First-principles data

| Compound | Space group | System | Functional | Remark | Result |
|---|---|---|---|---|---|
| cubic ordered In$_{0.75}$Al$_{0.25}$As | P$\bar{4}$3m, no. 215 | As-on-Al antisite | r²SCAN+rVV10 with HSE06 band edges | - | trap level E$_t$ − E$_v$ (+2/+1) 0.34 eV; trap depth E$_c$ − E$_t$ (+2/+1) 0.69 eV; trap level E$_t$ − E$_v$ (+1/0) 0.73 eV; trap depth E$_c$ − E$_t$ (+1/0) 0.31 eV |
| δ-GaSe | - | Se-site Cl, Wyck. 2a, frac. coords. 0 0 0.36 | r²SCAN+rVV10 with HSE06 band edges | - | trap level E$_t$ − E$_v$ (+1/0) 1.14 eV; trap depth E$_c$ − E$_t$ (+1/0) 0.73 eV; trap level E$_t$ − E$_v$ (0/-1) 1.24 eV; trap depth E$_c$ − E$_t$ (0/-1) 0.63 eV |
| KNd(SO4)2·H2O | P21/c | O vacancy, site 4e at 0.3 0.54 0.53 | r²SCAN with HSE06 band edges | 4f levels left out | trap level E$_t$ − E$_v$ (0/-2) 5.52 eV; trap depth E$_c$ − E$_t$ (0/-2) 2.01 eV |
| orthorhombic AuLaBaTeSe$_2$ | Cmcm, no. 63 | Te vacancy | HSE06 | further charges may be stable | trap level E$_t$ − E$_v$ (+2/0) 0.32 eV; trap depth E$_c$ − E$_t$ (+2/0) 1.44 eV |
| tetragonal TiAg$_2$F$_6$ | P4$_2$/mnm, no. 136 | F self-interstitial | DD-RSH-CAM | further charges may be stable | trap level E$_t$ − E$_v$ (0/-1) 2.66 eV; trap depth E$_c$ − E$_t$ (0/-1) 4.88 eV |
| orthorhombic AlLi$_3$F$_6$ | - | F self-interstitial | HSE06 | - | trap level E$_t$ − E$_v$ (+1/0) 1.25 eV; trap depth E$_c$ − E$_t$ (+1/0) 9.44 eV; trap level E$_t$ − E$_v$ (0/-1) 2.76 eV; trap depth E$_c$ − E$_t$ (0/-1) 7.93 eV |
| rutile SnO$_2$ | - | Sn vacancy next to Sn-site Sb | PBE0 | Sb_Sn–v_Sn(+1) can rearrange into a lower defect; the host may rearrange around Sb_Sn–v_Sn(+1); the host may rearrange around Sb_Sn–v_Sn(0); Sb_Sn–v_Sn can rearrange into a lower defect | trap level E$_t$ − E$_v$ (+1/0) 1.80 eV |
| monoclinic As$_2$Se$_3$ | C2/m, no. 12 | Se self-interstitial | r²SCAN+rVV10 with HSE06 band edges | further charges may be stable | trap level E$_t$ − E$_v$ (+2/+1) 0.06 eV; trap depth E$_c$ − E$_t$ (+2/+1) 1.00 eV; trap level E$_t$ − E$_v$ (+1/0) 0.13 eV; trap depth E$_c$ − E$_t$ (+1/0) 0.93 eV |
| monoclinic ZnGaInO$_4$ | P2/m, no. 10 | In vacancy next to In-site Hf, ordered alloy | PBE0 | Hf_In–v_In can rearrange into a lower defect | trap level E$_t$ − E$_v$ (-1/-2) 1.63 eV |
| tetragonal Ga$_2$SbSe$_4$ | P4/nnc, no. 126 | Se-site I | r²SCAN+rVV10 with HSE06 band edges | - | trap level E$_t$ − E$_v$ (+1/-3) 1.72 eV; trap depth E$_c$ − E$_t$ (+1/-3) 0.76 eV |
| rhombohedral TiS$_2$ | R$\bar{3}$m, no. 166 | S-site N | HSE06 | - | trap level E$_t$ − E$_v$ (0/-1) 0.00 eV; trap depth E$_c$ − E$_t$ (0/-1) 0.66 eV |
| orthorhombic Al$_2$SrSe$_4$ | Cccm, no. 66 | Al-site Si | DD-RSH-CAM | further charges may be stable | trap level E$_t$ − E$_v$ (+1/-1) 3.33 eV; trap depth E$_c$ − E$_t$ (+1/-1) 1.44 eV; trap level E$_t$ − E$_v$ (-1/-3) 4.19 eV; trap depth E$_c$ − E$_t$ (-1/-3) 0.58 eV |
| monoclinic ZrO$_2$ | P2$_1$/c, no. 14 | Zr-site Ge next to Zr-site Al | r2SCAN | - | trap level E$_t$ − E$_v$ (0/-1) 0.39 eV; trap level E$_t$ − E$_v$ (-1/-3) 3.13 eV |
| rhombohedral InF$_3$ | R$\bar{3}$c, no. 167 | F vacancy | DD-RSH-CAM | - | trap level E$_t$ − E$_v$ (+1/-1) 8.26 eV; trap depth E$_c$ − E$_t$ (+1/-1) 2.14 eV |
| pyrochlore Hf$_2$La$_2$O$_7$ | Fd$\bar{3}$m, no. 227 | La-site Mg | r²SCAN with HSE06 band edges | - | trap level E$_t$ − E$_v$ (0/-1) 0.88 eV; trap depth E$_c$ − E$_t$ (0/-1) 5.11 eV |
| cubic Al$_5$Bi$_3$O$_{12}$ | Ia$\bar{3}$d, no. 230 | Al-site Cr, crystallographic site 24d, x/a = 0.38, y/b = 0, z/c = 0.25 | HSE06 | - | trap level E$_t$ − E$_v$ (0/-1) 2.73 eV; trap depth E$_c$ − E$_t$ (0/-1) 1.63 eV; trap level E$_t$ − E$_v$ (-1/-3) 3.74 eV; trap depth E$_c$ − E$_t$ (-1/-3) 0.62 eV |